Q: What does r2SCAN meta-GGA give for a neutral Cu vacancy in CuGaS2 (R-3m) (28-atom cell, from the pure elements)?
A: The formation energy is -0.06 eV.

Task: estimate the r2SCAN meta-GGA result for a (110)-oriented surface of half-Heusler niobium iron antimonide (t_film = 10.5 Å) (remark: doubtful: it includes the strain energy of another functional's geometry).
Answer: surface energy σ 2.13 J m⁻²

Q: What does PBE+D3(BJ) give for an ultrathin sheet of ordered In₀.₅Ga₀.₅Se (C2/m) (3-layer slab)?
A: The ⟨d_NN⟩ is 2.580 Å, the distance between the outermost atomic planes is 12.74 Å and the average interlayer spacing is 4.686 Å.

Q: What does r2SCAN meta-GGA give for TiMoN (Imma)?
A: The atomic volume is 12.0 Å³ per atom.

Task: estimate the DFT-LDA result for BiSbS3 (R3m) (remark: doubtful: it includes the strain energy of another functional's geometry).
Answer: formation energy per atom -0.38 eV per atom

Q: What does DFT (PBEsol) give for ordered Na₀.₅K₀.₅H (P4/mmm)?
A: The atomic volume is 18.0 Å³ per atom.

Q: What does PBE+D3(BJ) give for an ultrathin sheet of 6R-tantalum disulfide (R3m) (1-layer slab)?
A: The ⟨d_NN⟩ is 2.471 Å, the distance between the outermost atomic planes is 3.086 Å and the lattice parameter a is 3.342 Å.

Q: What does DFT (PBEsol) give for a (100)-oriented surface of umangite (Cu₃Se₂) (t_film = 9.4 Å)?
A: The D(E) averaged from about 0.2 eV below to about 0.2 eV above E_F is 0.678 states/eV per atom.

Task: estimate the DFT-LDA result for Cs₂NO₈I (I4̄m2) (remark: doubtful: the average over energy may be far from the value at the Fermi level itself, and can even change the other way).
Answer: D(E) averaged from about 0.4 eV below to about 0.4 eV above E_F 0.631 states/eV per atom

Task: estimate the DFT-LDA result for a (112̄0)-oriented surface of ordered CdS₀.₅Te₀.₅ (R3m) (t_film = 6.7 Å).
Answer: electron affinity χ 4.13 eV

Task: estimate the PET-OMat-S (machine-learned potential) result for a neutral C-site vacancy (4-fold site) in ZrSiC₂ (Pmc2₁) (32-atom host supercell, chemical potentials taken from the elemental phases).
Answer: formation energy 0.48 eV

Q: What does PBE+D3(BJ) give for ordered AlP₀.₅As₀.₅ (R3m)?
A: The effective mass of electrons is 0.32 m0.

Q: What does DFT (PBE) give for a (0001)-oriented surface of hcp cobalt (P6₃/mmc) (t_film = 6.0 Å)?
A: The D(E) averaged from about 0.2 eV below to about 0.2 eV above E_F is 1.194 states/eV per atom, the electron spin polarization in an energy window around E_F is -75.95 % and the highest spin moment of any atom is 1.824 μB.

Task: estimate the DFT (PBEsol) result for VWCo₂Si₂ (Pmc2₁).
Answer: atomic volume 12.0 Å³ per atom

Task: estimate the DFT (PBE) result for chromium tantalate (CrTaO₄) (Cmmm).
Answer: θ_D^el 553.2 K

Q: What does DFT (PBE) give for the (110) surface of WGe2 (I4/mmm) (7.0 Å film)?
A: The E_vac − E_F is 4.37 eV.